Cu₂HfSe₃ in C2/m by r2SCAN → volume 20.8 Å³ per atom
Ru3Rh7 in C2/m by r2SCAN → volume 13.7 Å³ per atom
Cs₁₆Ag₇Nd₈SnBr₄₈ in Fm3̄m by HSEsol → density 4.52 g/cm³, energy above competing phases 57 meV/atom
Pb₂Ti₃O₈ in C2/m, Feᵢ defect by the study of a defect in HSE06 (with r²SCAN+rVV10's lattice and size correction) → defect's deepest level by HSE06, from the nearer band edge 1.38 eV
Li₅AlSi₂O₈ in C2 by HSE06 → computed least direct gap 6.62 eV
YZr₃N₄ in C2/m by r2SCAN → bulk modulus 237 GPa
Ta₂Ga in I4/mcm, (321)-oriented surface by r2SCAN → work function 4.09 eV
Sm₂GeO₂(BO₃)₂ in C2/c by r2SCAN (remark: 4f moments left out) → net moment 0.00 μB per atom
IO₃ in P1̄ by r²SCAN+D4 → net moment 0.00 μB per atom
LN-type ZnSnO₃, Coᵢ defect by the study of a defect (r²SCAN, against HSE06's band edges) → defect's formation energy in mid-gap, under the growth that favours it -0.92 eV, interstitial's formation energy in mid-gap, from its element -0.92 eV
Cs₄ZnP₂ in R3̄m, (101̄7)-oriented surface by r2SCAN → surface energy 0.22 J/m²
LaBi3Se6 in P21/m by r²SCAN+rVV10 → elongation of the equilibrium shape 1.32, flatness of the equilibrium shape 1.12, share of the equilibrium shape on its main form of face 20 %, mean surface energy of the equilibrium shape 0.46 J/m², formation energy of a 5 nm particle -0.806 eV per atom, sphericity of the equilibrium shape 0.924
HoTa₃O₉ in P2₁/m by r2SCAN → energy of formation -3.32 eV per atom
Cu₃SbTe₄ in I4̄2m by r²SCAN+rVV10 → density 6.23 g/cm³, energy above competing phases 28 meV/atom, cohesive energy 3.21 eV/atom, states at Fermi level 0.25 per eV per atom
AgSn₂P in R3̄m, (101̄4)-oriented surface by r2SCAN → surface energy 0.39 J/m²
8H-ZnS in P6₃mc by r²SCAN+U, scaled to measurement → energy of Mn²⁺'s emission from r2SCAN+U 2.20 eV
Mn in I-43m, (110) surface by r2SCAN → adsorption energy of H by r2SCAN -0.79 eV, adsorption energy of S by r2SCAN -2.70 eV, adsorption energy of H less that of S by r2SCAN 1.90 eV
BiPt₂O₄ in I4₁/a by HSE06 → computed band gap 0.00 eV
TaW₇ in Im3̄m by r²SCAN+rVV10 → net moment 0.00 μB per atom
Zn3TeO6 in R-3 by HSE06 → energy of formation -1.33 eV per atom
Na₃AlSe₃ in P2₁/c by HSE06 → computed least direct gap 3.68 eV, computed band gap with spin-orbit coupling 3.49 eV
DyFeO₃ orthoferrite by r²SCAN+U → shear modulus 92 GPa, Young's modulus 239 GPa
Pd6Si in Cmcm, (113) surface by r2SCAN → work function 4.90 eV
HfNb₂C₂ in Immm, (103)-oriented surface by r2SCAN → adsorption energy of O by r2SCAN -3.076 eV